Simulation summary

## a-InGaZnO₄ obtained at a quenching rate of 3 K ps⁻¹, Zn atom (bonded to 4 O; 2.81 Å from the defect) at interstitial H (charge -1; as a hydroxyl; nearest metals In at 2.5 Å, Zn at 2.6 Å, In at 2.6 Å, Ga at 2.8 Å and Zn at 2.8 Å)
HSE06 on r²SCAN geometries results
remark: such values missed their lab check; a learned potential made the glass; it may ionize in a larger cell; metals trap two of the electrons, and in HSE06 such forms are almost never as stable as charge +1
C_Q (e²qQ/h) of ⁶⁷Zn: 16.5 MHz

## non-crystalline In–Ga–Zn oxide with [In]:[Ga]:[Zn] = 1:1:4, Zn atom (bonded to 4 O; 3.96 Å from the defect) at interstitial H (charge -1; as H on metal; nearest metals Ga at 1.5 Å, In at 2.3 Å, Zn at 2.5 Å, Zn at 2.5 Å and Zn at 3.1 Å)
HSE06 on r²SCAN geometries results
remark: such values missed their lab check; a learned potential made the glass; usually not the lowest form at this charge; includes a lasting rearrangement of the glass
C_Q (e²qQ/h) of ⁶⁷Zn: 16.5 MHz

## amorphous In-Zn oxide (In:Zn = 1:3), Zn atom (bonded to 4 O; 3.48 Å from the defect) at an O vacancy holding one H (charge -1; as H on metal; the missing O was bonded to 1 In and 3 Zn; nearest metals In at 1.4 Å, Zn at 1.8 Å, Zn at 2.1 Å, Zn at 2.7 Å and Zn at 3.3 Å)
HSE06 on r²SCAN geometries results
remark: such values missed their lab check; a learned potential made the glass; it may ionize in a larger cell; metals trap two of the electrons, and in HSE06 such forms are almost never as stable as charge +1; the sign means little, as η is near 1
C_Q (e²qQ/h) of ⁶⁷Zn: -29.1 MHz

## amorphous indium zinc oxide with an atomic In:Zn ratio of 1:1, Zn atom (bonded to 5 O at 2.06 to 2.22 Å), no defects, quench #2
LAK on r²SCAN geometries results
remark: such values missed their lab check; a learned potential made the glass
C_Q (e²qQ/h) of ⁶⁷Zn: 24.3 MHz

## amorphous In-Ga-Zn oxide (In:Ga:Zn = 1:3:6), Zn atom (bonded to 3 O and 1 H; to 4 O without the defect; 1.88 Å from the defect) at an O vacancy holding one H (charge -1; as H on metal; the missing O was bonded to 1 Ga and 3 Zn; nearest metals Ga at 1.8 Å, Zn at 1.9 Å, Zn at 2.2 Å, Zn at 2.6 Å and Zn at 3.3 Å)
r²SCAN results
remark: such values missed their lab check; a learned potential made the glass; metals trap two of the electrons, and in HSE06 such forms are almost never as stable as charge +1; the sign means little, as η is near 1
C_Q (e²qQ/h) of ⁶⁷Zn: -22.4 MHz
η (EFG): 0.95

## non-crystalline In–Ga–Zn oxide with [In]:[Ga]:[Zn] = 1:1:2, Zn atom (bonded to 5 O; to 4 O without the defect; 4.00 Å from the defect) at an O vacancy holding one H (charge -1; as H on metal; the missing O was bonded to 1 In, 1 Ga and 2 Zn; nearest metals In at 1.7 Å, In at 2.1 Å, Zn at 2.2 Å, Ga at 2.7 Å and Zn at 3.2 Å)
HSE06 on r²SCAN geometries results
remark: such values missed their lab check; a learned potential made the glass; metals trap two of the electrons, and in HSE06 such forms are almost never as stable as charge +1; includes a lasting rearrangement of the glass
C_Q (e²qQ/h) of ⁶⁷Zn: 34.0 MHz

## non-crystalline In–Ga–Zn oxide with [In]:[Ga]:[Zn] = 5:1:6, Zn atom (bonded to 4 O at 1.92 to 2.01 Å), no defects, quench #1
LAK on r²SCAN geometries results
remark: such values missed their lab check; a learned potential made the glass
C_Q (e²qQ/h) of ⁶⁷Zn: 17.2 MHz